Relaxed structures from a DFT study of these cases:
- a large monolayer island on the (111) surface of Ni (Fm-3m); unreconstructed, the B step (close-packed, with a triangular microfacet) and the open step along [11-2]
- the A step (close-packed, with a square microfacet) on the (111) surface of Ni (Fm-3m); unreconstructed, one layer high
- the B step (close-packed, with a triangular microfacet) on the (111) surface of Ni (Fm-3m); unreconstructed, one layer high
- the open step along [11-2] on the (111) surface of Ni (Fm-3m); unreconstructed, one layer high

They can include metastable forms, forms that only their symmetry keeps from distorting, and reference structures, such as a clean host or a free molecule. Many lattices were held, and may come from another functional.

A slab (24 Ni atoms, net moment 15.4 μB), relaxed in PBEsol:
24
Lattice="2.4481 0 0 0 5.9965 0 0 0 28.3" pbc="T T F"
Ni 1.836 1.031 6.142
Ni 0.612 2.987 6.77
Ni 1.836 4.972 7.385
Ni 0.612 0.963 8.166
Ni 1.836 2.988 8.858
Ni 0.612 4.98 9.539
Ni 1.836 0.982 10.271
Ni 0.612 2.985 10.965
Ni 1.836 4.985 11.671
Ni 0.612 0.99 12.385
Ni 1.836 2.991 13.09
Ni 0.612 4.995 13.791
Ni 1.836 1.002 14.509
Ni 0.612 3.005 15.21
Ni 1.836 5.006 15.915
Ni 0.612 1.012 16.629
Ni 1.836 3.011 17.335
Ni 0.612 5.015 18.029
Ni 1.836 1.016 18.761
Ni 0.612 3.008 19.442
Ni 1.836 5.033 20.134
Ni 0.612 1.024 20.915
Ni 1.836 3.01 21.53
Ni 0.612 4.965 22.158

A slab (4 Ni atoms, net moment 2.6 μB), relaxed in PBEsol:
4
Lattice="2.4481 0 0 1.224 2.1201 0 0 0 18" pbc="T T F"
Ni 0 0 6.03
Ni 1.224 0.707 8.002
Ni 2.448 1.413 9.998
Ni 0 0 11.97

A slab (5 Ni atoms, net moment 3.3 μB), relaxed in PBEsol:
5
Lattice="2.4481 0 0 1.224 2.1201 0 0 0 20" pbc="T T F"
Ni 0 0 6.028
Ni 1.224 0.707 8.001
Ni 2.448 1.413 10
Ni 0 0 11.999
Ni 1.224 0.707 13.972

A slab (6 Ni atoms, net moment 3.9 μB), relaxed in PBEsol:
6
Lattice="2.4481 0 0 1.224 2.1201 0 0 0 22" pbc="T T F"
Ni 0 0 6.028
Ni 1.224 0.707 8.001
Ni 2.448 1.413 9.999
Ni 0 0 12.001
Ni 1.224 0.707 13.999
Ni 2.448 1.413 15.972

A slab (7 Ni atoms, net moment 4.5 μB), relaxed in PBEsol:
7
Lattice="2.4481 0 0 1.224 2.1201 0 0 0 24" pbc="T T F"
Ni 0 0 6.028
Ni 1.224 0.707 8.001
Ni 2.448 1.413 9.999
Ni 0 0 12
Ni 1.224 0.707 14.001
Ni 2.448 1.413 15.999
Ni 0 0 17.972

A slab (8 Ni atoms, net moment 5.1 μB), relaxed in PBEsol:
8
Lattice="2.4481 0 0 1.224 2.1201 0 0 0 26" pbc="T T F"
Ni 0 0 6.029
Ni 1.224 0.707 8.001
Ni 2.448 1.413 9.999
Ni 0 0 12
Ni 1.224 0.707 14
Ni 2.448 1.413 16.001
Ni 0 0 17.999
Ni 1.224 0.707 19.971

A slab (9 Ni atoms, net moment 5.7 μB), relaxed in PBEsol:
9
Lattice="2.4481 0 0 1.224 2.1201 0 0 0 28" pbc="T T F"
Ni 0 0 6.031
Ni 1.224 0.707 8.003
Ni 2.448 1.413 10
Ni 0 0 12
Ni 1.224 0.707 14
Ni 2.448 1.413 16
Ni 0 0 18
Ni 1.224 0.707 19.997
Ni 2.448 1.413 21.969

A slab (10 Ni atoms, net moment 6.4 μB), relaxed in PBEsol:
10
Lattice="2.4481 0 0 1.224 2.1201 0 0 0 30" pbc="T T F"
Ni 0 0 6.029
Ni 1.224 0.707 8.001
Ni 2.448 1.413 9.999
Ni 0 0 12
Ni 1.224 0.707 14
Ni 2.448 1.413 16
Ni 0 0 18
Ni 1.224 0.707 20.001
Ni 2.448 1.413 21.999
Ni 0 0 23.971

A slab (11 Ni atoms, net moment 7 μB), relaxed in PBEsol:
11
Lattice="2.4481 0 0 1.224 2.1201 0 0 0 32" pbc="T T F"
Ni 0 0 6.026
Ni 1.224 0.707 7.999
Ni 2.448 1.413 9.997
Ni 0 0 11.998
Ni 1.224 0.707 13.999
Ni 2.448 1.413 16
Ni 0 0 18.001
Ni 1.224 0.707 20.002
Ni 2.448 1.413 22.003
Ni 0 0 24.001
Ni 1.224 0.707 25.974

A slab (12 Ni atoms, net moment 7.6 μB), relaxed in PBEsol:
12
Lattice="2.4481 0 0 1.224 2.1201 0 0 0 34" pbc="T T F"
Ni 0 0 6.027
Ni 1.224 0.707 8
Ni 2.448 1.413 9.998
Ni 0 0 11.998
Ni 1.224 0.707 13.999
Ni 2.448 1.413 16
Ni 0 0 18
Ni 1.224 0.707 20.001
Ni 2.448 1.413 22.002
Ni 0 0 24.002
Ni 1.224 0.707 26
Ni 2.448 1.413 27.973

A slab (13 Ni atoms, net moment 8.2 μB), relaxed in PBEsol:
13
Lattice="2.4481 0 0 1.224 2.1201 0 0 0 36" pbc="T T F"
Ni 0 0 6.028
Ni 1.224 0.707 8.001
Ni 2.448 1.413 9.999
Ni 0 0 11.999
Ni 1.224 0.707 13.999
Ni 2.448 1.413 16
Ni 0 0 18
Ni 1.224 0.707 20
Ni 2.448 1.413 22.001
Ni 0 0 24.001
Ni 1.224 0.707 26.001
Ni 2.448 1.413 27.999
Ni 0 0 29.972

A slab (17 Ni atoms, net moment 11 μB), relaxed in PBEsol:
17
Lattice="2.4481 0 0 0 5.9965 0 0 0 23.3" pbc="T T F"
Ni 0 2.029 6.114
Ni 1.224 3.988 6.736
Ni 0 5.976 7.36
Ni 1.224 1.968 8.139
Ni 0 3.994 8.826
Ni 1.224 5.985 9.515
Ni 0 1.985 10.243
Ni 1.224 3.991 10.936
Ni 0 0 11.65
Ni 1.224 2.006 12.364
Ni 0 4.012 13.057
Ni 1.224 0.012 13.785
Ni 0 2.003 14.474
Ni 1.224 4.028 15.161
Ni 0 0.021 15.94
Ni 1.224 2.009 16.564
Ni 0 3.968 17.186

A slab (33 Ni atoms, net moment 21 μB), relaxed in PBEsol:
33
Lattice="2.4481 0 0 1.224 8.0265 0 0 0 28.9" pbc="T T F"
Ni 1.224 7.333 6.113
Ni 1.224 1.31 6.574
Ni 2.448 3.341 7.078
Ni 1.224 5.389 7.522
Ni 2.448 7.439 8.134
Ni 2.448 1.492 8.658
Ni 1.224 3.548 9.156
Ni 2.448 5.59 9.673
Ni 1.224 7.654 10.232
Ni 1.224 1.681 10.759
Ni 2.448 3.735 11.272
Ni 1.224 5.788 11.796
Ni 2.448 7.844 12.342
Ni 2.448 1.871 12.871
Ni 1.224 3.921 13.391
Ni 2.448 5.972 13.916
Ni 0 0 14.45
Ni 1.224 2.055 14.984
Ni 2.448 4.106 15.509
Ni 1.224 6.156 16.029
Ni 1.224 0.182 16.558
Ni 2.448 2.239 17.104
Ni 1.224 4.292 17.628
Ni 2.448 6.345 18.141
Ni 2.448 0.372 18.668
Ni 1.224 2.437 19.227
Ni 2.448 4.479 19.744
Ni 1.224 6.534 20.242
Ni 1.224 0.587 20.766
Ni 2.448 2.637 21.378
Ni 1.224 4.686 21.822
Ni 2.448 6.716 22.326
Ni 2.448 0.693 22.787

A slab (24 Ni atoms, net moment 15.6 μB), relaxed in PBEsol:
24
Lattice="2.4481 0 0 1.224 8.0265 0 0 0 24.1" pbc="T T F"
Ni 0.612 0.518 6.096
Ni 1.836 2.525 6.552
Ni 3.06 4.561 7.048
Ni 1.836 6.608 7.495
Ni 1.836 0.631 8.119
Ni 0.612 2.707 8.638
Ni 1.836 4.761 9.13
Ni 3.06 6.8 9.645
Ni 0.612 0.837 10.218
Ni 1.836 2.891 10.744
Ni 3.06 4.945 11.243
Ni 1.836 6.997 11.766
Ni 1.836 1.03 12.334
Ni 0.612 3.082 12.857
Ni 1.836 5.136 13.356
Ni 3.06 7.189 13.882
Ni 0.612 1.226 14.455
Ni 1.836 3.266 14.97
Ni 3.06 5.32 15.462
Ni 1.836 7.395 15.981
Ni 1.836 1.418 16.605
Ni 0.612 3.466 17.052
Ni 1.836 5.501 17.548
Ni 3.06 7.509 18.004

A slab (42 Ni atoms, net moment 26.8 μB), relaxed in PBEsol:
42
Lattice="2.4481 0 0 0 10.0937 0 0 0 29.2" pbc="T T F"
Ni 0.612 7.921 6.094
Ni 1.836 9.949 6.461
Ni 0.612 1.918 6.864
Ni 1.836 3.991 7.269
Ni 0.612 6.055 7.611
Ni 1.836 8.127 8.11
Ni 0.612 0.146 8.529
Ni 1.836 2.222 8.94
Ni 0.612 4.294 9.34
Ni 1.836 6.362 9.745
Ni 0.612 8.452 10.189
Ni 1.836 0.441 10.617
Ni 0.612 2.518 11.04
Ni 1.836 4.593 11.443
Ni 0.612 6.67 11.854
Ni 1.836 8.752 12.287
Ni 0.612 0.737 12.715
Ni 1.836 2.818 13.141
Ni 0.612 4.892 13.55
Ni 1.836 6.972 13.956
Ni 0.612 9.052 14.385
Ni 1.836 1.042 14.815
Ni 0.612 3.122 15.244
Ni 1.836 5.201 15.65
Ni 0.612 7.276 16.059
Ni 1.836 9.356 16.485
Ni 0.612 1.342 16.913
Ni 1.836 3.423 17.346
Ni 0.612 5.501 17.757
Ni 1.836 7.576 18.16
Ni 0.612 9.653 18.583
Ni 1.836 1.642 19.011
Ni 0.612 3.732 19.455
Ni 1.836 5.8 19.86
Ni 0.612 7.872 20.26
Ni 1.836 9.948 20.671
Ni 0.612 1.966 21.09
Ni 1.836 4.039 21.589
Ni 0.612 6.103 21.931
Ni 1.836 8.176 22.336
Ni 0.612 0.145 22.739
Ni 1.836 2.173 23.106

A slab (30 Ni atoms, net moment 19.4 μB), relaxed in PBEsol:
30
Lattice="2.4481 0 0 0 10.0937 0 0 0 24.2" pbc="T T F"
Ni 0.612 0.216 6.106
Ni 1.836 2.243 6.485
Ni 0.612 4.295 6.889
Ni 1.836 6.368 7.29
Ni 0.612 8.442 7.629
Ni 1.836 0.424 8.124
Ni 0.612 2.52 8.56
Ni 1.836 4.597 8.96
Ni 0.612 6.682 9.352
Ni 1.836 8.749 9.764
Ni 0.612 0.737 10.22
Ni 1.836 2.817 10.65
Ni 0.612 4.892 11.056
Ni 1.836 6.974 11.448
Ni 0.612 9.052 11.873
Ni 1.836 1.041 12.327
Ni 0.612 3.119 12.752
Ni 1.836 5.201 13.144
Ni 0.612 7.276 13.55
Ni 1.836 9.357 13.98
Ni 0.612 1.344 14.436
Ni 1.836 3.412 14.848
Ni 0.612 5.496 15.24
Ni 1.836 7.574 15.64
Ni 0.612 9.67 16.076
Ni 1.836 1.652 16.571
Ni 0.612 3.726 16.91
Ni 1.836 5.798 17.311
Ni 0.612 7.85 17.715
Ni 1.836 9.877 18.094

A slab (51 Ni atoms, net moment 32.9 μB), relaxed in PBEsol:
51
Lattice="2.4481 0 0 1.224 12.179 0 0 0 29.4" pbc="T T F"
Ni 2.448 8.692 6.111
Ni 1.224 10.732 6.397
Ni 1.224 0.624 6.734
Ni 2.448 2.704 7.072
Ni 1.224 4.786 7.413
Ni 2.448 6.868 7.685
Ni 1.224 8.964 8.114
Ni 2.448 11.075 8.459
Ni 2.448 0.988 8.793
Ni 1.224 3.08 9.133
Ni 2.448 5.176 9.47
Ni 1.224 7.26 9.81
Ni 2.448 9.353 10.186
Ni 1.224 11.446 10.531
Ni 1.224 1.36 10.875
Ni 2.448 3.447 11.22
Ni 1.224 5.537 11.558
Ni 2.448 7.626 11.907
Ni 1.224 9.721 12.268
Ni 2.448 11.812 12.616
Ni 2.448 1.725 12.961
Ni 1.224 3.817 13.309
Ni 2.448 5.907 13.653
Ni 1.224 7.996 14.002
Ni 2.448 10.085 14.353
Ni 0 0 14.7
Ni 1.224 2.094 15.047
Ni 2.448 4.183 15.398
Ni 1.224 6.272 15.747
Ni 2.448 8.362 16.091
Ni 1.224 10.454 16.439
Ni 1.224 0.367 16.784
Ni 2.448 2.458 17.132
Ni 1.224 4.553 17.493
Ni 2.448 6.642 17.842
Ni 1.224 8.732 18.18
Ni 2.448 10.819 18.525
Ni 2.448 0.733 18.869
Ni 1.224 2.826 19.214
Ni 2.448 4.919 19.59
Ni 1.224 7.003 19.93
Ni 2.448 9.099 20.267
Ni 1.224 11.191 20.607
Ni 1.224 1.104 20.941
Ni 2.448 3.215 21.286
Ni 1.224 5.311 21.715
Ni 2.448 7.393 21.987
Ni 1.224 9.475 22.328
Ni 2.448 11.555 22.666
Ni 2.448 1.447 23.003
Ni 1.224 3.487 23.289

A slab (37 Ni atoms, net moment 24.1 μB), relaxed in PBEsol:
37
Lattice="2.4481 0 0 1.224 12.179 0 0 0 24.5" pbc="T T F"
Ni 2.448 11.152 6.088
Ni 2.448 1.011 6.387
Ni 1.224 3.079 6.72
Ni 2.448 5.163 7.055
Ni 1.224 7.248 7.392
Ni 2.448 9.327 7.661
Ni 1.224 11.421 8.092
Ni 1.224 1.357 8.45
Ni 2.448 3.445 8.78
Ni 1.224 5.538 9.114
Ni 2.448 7.63 9.449
Ni 1.224 9.707 9.786
Ni 2.448 11.806 10.165
Ni 2.448 1.723 10.528
Ni 1.224 3.814 10.865
Ni 2.448 5.901 11.205
Ni 1.224 7.992 11.541
Ni 2.448 10.081 11.882
Ni 0 0 12.25
Ni 1.224 2.098 12.618
Ni 2.448 4.187 12.959
Ni 1.224 6.278 13.295
Ni 2.448 8.365 13.635
Ni 1.224 10.456 13.972
Ni 1.224 0.373 14.335
Ni 2.448 2.472 14.714
Ni 1.224 4.549 15.051
Ni 2.448 6.641 15.386
Ni 1.224 8.734 15.72
Ni 2.448 10.822 16.05
Ni 2.448 0.758 16.408
Ni 1.224 2.852 16.839
Ni 2.448 4.931 17.108
Ni 1.224 7.016 17.445
Ni 2.448 9.1 17.78
Ni 1.224 11.168 18.113
Ni 1.224 1.027 18.412

A slab (21 Ni atoms, net moment 13.6 μB), relaxed in PBEsol:
21
Lattice="2.4481 0 0 1.224 5.3355 0 0 0 27.9" pbc="T T F"
Ni 2.448 1.716 6.114
Ni 1.224 3.661 6.811
Ni 1.224 0.262 7.561
Ni 2.448 2.256 8.396
Ni 1.224 4.233 9.185
Ni 1.224 0.851 9.975
Ni 2.448 2.811 10.768
Ni 1.224 4.774 11.565
Ni 1.224 1.406 12.36
Ni 2.448 3.369 13.157
Ni 0 0 13.95
Ni 1.224 1.966 14.743
Ni 2.448 3.93 15.54
Ni 2.448 0.562 16.335
Ni 1.224 2.524 17.132
Ni 2.448 4.484 17.925
Ni 2.448 1.102 18.715
Ni 1.224 3.079 19.504
Ni 2.448 5.073 20.339
Ni 2.448 1.674 21.089
Ni 1.224 3.62 21.786

A slab (15 Ni atoms, net moment 9.8 μB), relaxed in PBEsol:
15
Lattice="2.4481 0 0 1.224 5.3355 0 0 0 23.1" pbc="T T F"
Ni 2.448 2.264 6.1
Ni 1.224 4.214 6.792
Ni 1.224 0.814 7.549
Ni 2.448 2.812 8.379
Ni 1.224 4.788 9.171
Ni 1.224 1.408 9.959
Ni 2.448 3.368 10.751
Ni 0 0 11.55
Ni 1.224 1.967 12.349
Ni 2.448 3.927 13.141
Ni 2.448 0.548 13.929
Ni 1.224 2.524 14.721
Ni 2.448 4.521 15.551
Ni 2.448 1.122 16.308
Ni 1.224 3.071 17

A slab (30 Ni atoms, net moment 19.2 μB), relaxed in PBEsol:
30
Lattice="2.4481 0 0 0 7.3442 0 0 0 28.7" pbc="T T F"
Ni 1.836 7.178 6.103
Ni 0.612 1.839 6.596
Ni 1.836 3.859 7.147
Ni 0.612 5.874 7.686
Ni 1.836 0.599 8.312
Ni 0.612 2.663 8.874
Ni 1.836 4.7 9.444
Ni 0.612 6.728 10.029
Ni 1.836 1.43 10.595
Ni 0.612 3.466 11.182
Ni 1.836 5.504 11.754
Ni 0.612 0.204 12.328
Ni 1.836 2.243 12.91
Ni 0.612 4.285 13.487
Ni 1.836 6.325 14.065
Ni 0.612 1.019 14.635
Ni 1.836 3.06 15.213
Ni 0.612 5.101 15.79
Ni 1.836 7.14 16.372
Ni 0.612 1.84 16.946
Ni 1.836 3.878 17.518
Ni 0.612 5.914 18.105
Ni 1.836 0.616 18.671
Ni 0.612 2.645 19.256
Ni 1.836 4.681 19.826
Ni 0.612 6.745 20.388
Ni 1.836 1.471 21.014
Ni 0.612 3.485 21.553
Ni 1.836 5.505 22.104
Ni 0.612 0.167 22.597

A slab (22 Ni atoms, net moment 14.2 μB), relaxed in PBEsol:
22
Lattice="2.4481 0 0 0 7.3442 0 0 0 24.1" pbc="T T F"
Ni 1.836 0.647 6.086
Ni 0.612 2.655 6.588
Ni 1.836 4.672 7.142
Ni 0.612 6.694 7.677
Ni 1.836 1.42 8.296
Ni 0.612 3.48 8.874
Ni 1.836 5.517 9.445
Ni 0.612 0.204 10.022
Ni 1.836 2.245 10.599
Ni 0.612 4.285 11.188
Ni 1.836 6.324 11.758
Ni 0.612 1.02 12.342
Ni 1.836 3.06 12.912
Ni 0.612 5.099 13.501
Ni 1.836 7.14 14.078
Ni 0.612 1.827 14.655
Ni 1.836 3.865 15.226
Ni 0.612 5.925 15.804
Ni 1.836 0.65 16.423
Ni 0.612 2.672 16.958
Ni 1.836 4.689 17.512
Ni 0.612 6.697 18.014

A slab (39 Ni atoms, net moment 25.4 μB), relaxed in PBEsol:
39
Lattice="2.4481 0 0 1.224 9.402 0 0 0 29.1" pbc="T T F"
Ni 2.448 7.708 6.088
Ni 2.448 0.335 6.471
Ni 1.224 2.381 6.913
Ni 2.448 4.445 7.331
Ni 1.224 6.494 7.744
Ni 2.448 8.596 8.25
Ni 2.448 1.284 8.7
Ni 1.224 3.359 9.132
Ni 2.448 5.426 9.576
Ni 1.224 7.487 10.039
Ni 1.224 0.157 10.486
Ni 2.448 2.235 10.942
Ni 1.224 4.304 11.388
Ni 2.448 6.371 11.839
Ni 1.224 8.446 12.293
Ni 1.224 1.116 12.747
Ni 2.448 3.19 13.194
Ni 1.224 5.257 13.647
Ni 2.448 7.327 14.095
Ni 0 0 14.55
Ni 1.224 2.075 15.005
Ni 2.448 4.145 15.453
Ni 1.224 6.212 15.906
Ni 2.448 8.286 16.353
Ni 2.448 0.956 16.807
Ni 1.224 3.031 17.261
Ni 2.448 5.098 17.712
Ni 1.224 7.167 18.158
Ni 2.448 9.245 18.614
Ni 2.448 1.915 19.061
Ni 1.224 3.976 19.524
Ni 2.448 6.043 19.968
Ni 1.224 8.118 20.4
Ni 1.224 0.806 20.85
Ni 2.448 2.908 21.356
Ni 1.224 4.957 21.769
Ni 2.448 7.021 22.187
Ni 1.224 9.067 22.629
Ni 1.224 1.694 23.012

A slab (28 Ni atoms, net moment 18.4 μB), relaxed in PBEsol:
28
Lattice="2.4481 0 0 1.224 9.402 0 0 0 24.2" pbc="T T F"
Ni 1.836 0.297 6.129
Ni 0.612 2.325 6.513
Ni 1.836 4.37 6.95
Ni 3.06 6.427 7.371
Ni 1.836 8.476 7.78
Ni 1.836 1.178 8.291
Ni 0.612 3.269 8.735
Ni 1.836 5.345 9.167
Ni 3.06 7.413 9.613
Ni 0.612 0.072 10.076
Ni 1.836 2.146 10.521
Ni 0.612 4.224 10.973
Ni 1.836 6.293 11.424
Ni 3.06 8.361 11.873
Ni 0.612 1.041 12.327
Ni 1.836 3.109 12.776
Ni 3.06 5.178 13.227
Ni 1.836 7.256 13.679
Ni 3.06 9.33 14.124
Ni 0.612 1.989 14.587
Ni 1.836 4.057 15.033
Ni 3.06 6.133 15.465
Ni 1.836 8.224 15.909
Ni 1.836 0.926 16.42
Ni 0.612 2.975 16.829
Ni 1.836 5.032 17.25
Ni 3.06 7.077 17.687
Ni 1.836 9.105 18.071

A slab (57 Ni atoms, net moment 35.9 μB), relaxed in PBEsol:
57
Lattice="2.4481 0 0 1.224 13.5752 0 0 0 29.5" pbc="T T F"
Ni 1.224 9.229 6.12
Ni 2.448 11.286 6.37
Ni 1.224 13.358 6.68
Ni 1.224 1.87 6.975
Ni 2.448 3.955 7.274
Ni 1.224 6.041 7.564
Ni 2.448 8.111 7.846
Ni 1.224 10.249 8.215
Ni 2.448 12.364 8.528
Ni 2.448 0.887 8.83
Ni 1.224 2.986 9.128
Ni 2.448 5.084 9.432
Ni 1.224 7.172 9.745
Ni 2.448 9.259 10.066
Ni 1.224 11.361 10.382
Ni 2.448 13.464 10.699
Ni 2.448 1.993 11.002
Ni 1.224 4.087 11.309
Ni 2.448 6.177 11.626
Ni 1.224 8.272 11.936
Ni 2.448 10.372 12.251
Ni 1.224 12.47 12.568
Ni 1.224 0.994 12.875
Ni 2.448 3.092 13.188
Ni 1.224 5.188 13.501
Ni 2.448 7.285 13.812
Ni 1.224 9.379 14.125
Ni 2.448 11.478 14.436
Ni 0 0 14.75
Ni 1.224 2.097 15.064
Ni 2.448 4.196 15.375
Ni 1.224 6.29 15.688
Ni 2.448 8.387 15.999
Ni 1.224 10.484 16.312
Ni 2.448 12.581 16.625
Ni 2.448 1.105 16.932
Ni 1.224 3.204 17.249
Ni 2.448 5.303 17.564
Ni 1.224 7.398 17.874
Ni 2.448 9.488 18.191
Ni 1.224 11.583 18.498
Ni 1.224 0.111 18.801
Ni 2.448 2.214 19.118
Ni 1.224 4.316 19.434
Ni 2.448 6.403 19.755
Ni 1.224 8.491 20.068
Ni 2.448 10.589 20.372
Ni 1.224 12.689 20.67
Ni 1.224 1.211 20.972
Ni 2.448 3.326 21.285
Ni 1.224 5.465 21.654
Ni 2.448 7.535 21.936
Ni 1.224 9.62 22.226
Ni 2.448 11.705 22.525
Ni 2.448 0.217 22.82
Ni 1.224 2.289 23.13
Ni 2.448 4.346 23.38

A slab (41 Ni atoms, net moment 26.2 μB), relaxed in PBEsol:
41
Lattice="2.4481 0 0 1.224 13.5752 0 0 0 24.5" pbc="T T F"
Ni 2.448 12.425 6.11
Ni 2.448 0.906 6.361
Ni 1.224 2.983 6.664
Ni 2.448 5.07 6.973
Ni 1.224 7.149 7.281
Ni 2.448 9.237 7.562
Ni 1.224 11.314 7.839
Ni 2.448 13.45 8.208
Ni 2.448 1.993 8.517
Ni 1.224 4.084 8.824
Ni 2.448 6.177 9.138
Ni 1.224 8.28 9.432
Ni 2.448 10.375 9.734
Ni 1.224 12.464 10.066
Ni 1.224 0.988 10.374
Ni 2.448 3.088 10.697
Ni 1.224 5.187 11.008
Ni 2.448 7.288 11.311
Ni 1.224 9.383 11.617
Ni 2.448 11.477 11.929
Ni 0 0 12.25
Ni 1.224 2.099 12.571
Ni 2.448 4.192 12.883
Ni 1.224 6.287 13.189
Ni 2.448 8.388 13.492
Ni 1.224 10.487 13.803
Ni 2.448 12.587 14.126
Ni 2.448 1.112 14.434
Ni 1.224 3.2 14.766
Ni 2.448 5.295 15.068
Ni 1.224 7.399 15.362
Ni 2.448 9.491 15.676
Ni 1.224 11.583 15.983
Ni 1.224 0.125 16.292
Ni 2.448 2.262 16.661
Ni 1.224 4.338 16.938
Ni 2.448 6.426 17.219
Ni 1.224 8.505 17.527
Ni 2.448 10.593 17.836
Ni 1.224 12.669 18.139
Ni 1.224 1.151 18.39

A slab (36 Ni atoms, net moment 23.2 μB), relaxed in PBEsol:
36
Lattice="4.2402 0 0 -1.4134 5.2884 0 0 0 28.2" pbc="T T F"
Ni -0.347 1.363 6.148
Ni 1.768 2.455 6.544
Ni -0.352 3.591 6.95
Ni 1.772 4.721 7.373
Ni 1.082 0.539 7.828
Ni 3.181 1.687 8.339
Ni 1.055 2.838 8.79
Ni 3.173 3.973 9.246
Ni 1.055 5.099 9.711
Ni 0.356 0.941 10.173
Ni 2.474 2.074 10.631
Ni 0.353 3.207 11.091
Ni 2.474 4.34 11.561
Ni 1.77 0.189 12.021
Ni -0.352 1.322 12.481
Ni 1.766 2.454 12.947
Ni -0.352 3.588 13.405
Ni 1.768 4.724 13.869
Ni 1.059 0.564 14.331
Ni 3.179 1.7 14.795
Ni 1.061 2.834 15.253
Ni 3.179 3.966 15.719
Ni 1.056 5.1 16.179
Ni 0.353 0.948 16.639
Ni 2.473 2.082 17.109
Ni 0.353 3.214 17.569
Ni 2.471 4.348 18.027
Ni 1.771 0.189 18.489
Ni -0.346 1.315 18.954
Ni 1.772 2.45 19.41
Ni -0.354 3.601 19.861
Ni 1.744 4.75 20.372
Ni 1.055 0.567 20.827
Ni 3.179 1.697 21.25
Ni 1.058 2.834 21.656
Ni 3.173 3.926 22.052

A slab (26 Ni atoms, net moment 17 μB), relaxed in PBEsol:
26
Lattice="4.2402 0 0 -1.4134 5.2884 0 0 0 23.6" pbc="T T F"
Ni 3.172 1.733 6.165
Ni 1.059 2.835 6.556
Ni 3.177 3.967 6.963
Ni 1.057 5.094 7.387
Ni 0.373 0.917 7.835
Ni 2.47 2.069 8.351
Ni 0.341 3.214 8.802
Ni 2.462 4.353 9.258
Ni 1.762 0.193 9.722
Ni -0.352 1.318 10.183
Ni 1.765 2.451 10.642
Ni -0.355 3.588 11.103
Ni 1.766 4.72 11.568
Ni 1.06 0.568 12.032
Ni 3.182 1.7 12.497
Ni 1.062 2.837 12.958
Ni -1.061 3.97 13.417
Ni 1.065 5.095 13.878
Ni 0.365 0.935 14.342
Ni 2.485 2.074 14.798
Ni 0.357 3.22 15.249
Ni 2.454 4.372 15.765
Ni 1.77 0.194 16.213
Ni -0.35 1.321 16.637
Ni 1.768 2.453 17.044
Ni -0.345 3.555 17.435

A slab (54 Ni atoms, net moment 34.7 μB), relaxed in PBEsol:
54
Lattice="4.2402 0 0 -1.4134 7.6114 0 0 0 29" pbc="T T F"
Ni 0.355 6.818 6.116
Ni 3.896 0.343 6.383
Ni 1.773 1.514 6.669
Ni -0.35 2.684 6.969
Ni 1.769 3.857 7.264
Ni -0.341 5.032 7.551
Ni 1.796 6.193 7.873
Ni -0.347 7.395 8.254
Ni 3.178 0.98 8.572
Ni 1.057 2.172 8.88
Ni 3.174 3.356 9.183
Ni 1.052 4.534 9.505
Ni 3.177 5.705 9.835
Ni 1.067 6.882 10.162
Ni 0.356 0.459 10.484
Ni 2.468 1.638 10.802
Ni 0.344 2.822 11.122
Ni 2.467 4.002 11.437
Ni 0.351 5.181 11.766
Ni 2.472 6.364 12.09
Ni 0.353 7.545 12.41
Ni 3.885 1.116 12.734
Ni 1.763 2.299 13.049
Ni -0.36 3.478 13.372
Ni 1.764 4.658 13.696
Ni -0.353 5.838 14.016
Ni 1.767 7.02 14.343
Ni 1.06 0.592 14.657
Ni 3.18 1.773 14.984
Ni 1.062 2.954 15.304
Ni 3.186 4.133 15.628
Ni 1.064 5.313 15.951
Ni -1.058 6.495 16.266
Ni 2.473 0.066 16.59
Ni 0.355 1.248 16.91
Ni 2.476 2.43 17.234
Ni 0.36 3.609 17.563
Ni 2.483 4.79 17.878
Ni 0.359 5.973 18.198
Ni 2.471 7.152 18.516
Ni 1.76 0.729 18.838
Ni -0.35 1.906 19.165
Ni 1.775 3.078 19.495
Ni -0.347 4.255 19.817
Ni 1.77 5.439 20.12
Ni -0.351 6.631 20.428
Ni 3.174 0.216 20.746
Ni 1.031 1.418 21.127
Ni 3.168 2.579 21.449
Ni 1.058 3.755 21.736
Ni 3.177 4.927 22.031
Ni 1.053 6.098 22.331
Ni -1.069 7.268 22.617
Ni 2.472 0.794 22.884

A slab (39 Ni atoms, net moment 25.5 μB), relaxed in PBEsol:
39
Lattice="4.2402 0 0 -1.4134 7.6114 0 0 0 24.2" pbc="T T F"
Ni 2.114 0.457 6.13
Ni -0.003 1.59 6.394
Ni 2.117 2.764 6.679
Ni -0.002 3.932 6.984
Ni 2.119 5.104 7.28
Ni 0.003 6.279 7.563
Ni 2.144 7.441 7.887
Ni 1.418 1.034 8.266
Ni 3.534 2.227 8.584
Ni 1.413 3.419 8.896
Ni -0.71 4.602 9.2
Ni 1.408 5.781 9.517
Ni -0.706 6.954 9.848
Ni 2.834 0.52 10.174
Ni 0.714 1.706 10.497
Ni 2.83 2.885 10.818
Ni 0.707 4.067 11.134
Ni 2.825 5.247 11.448
Ni 0.706 6.43 11.776
Ni 0 0 12.1
Ni 2.121 1.182 12.424
Ni 0.002 2.364 12.752
Ni 2.12 3.544 13.066
Ni -0.003 4.726 13.382
Ni 2.113 5.905 13.703
Ni -0.007 7.092 14.026
Ni 3.533 0.657 14.352
Ni 1.419 1.83 14.683
Ni 3.537 3.01 15
Ni 1.414 4.193 15.304
Ni -0.707 5.384 15.616
Ni 1.409 6.577 15.934
Ni 0.683 0.17 16.313
Ni 2.824 1.332 16.637
Ni 0.708 2.507 16.92
Ni 2.829 3.679 17.216
Ni 0.71 4.848 17.521
Ni 2.83 6.021 17.806
Ni 0.713 7.155 18.07
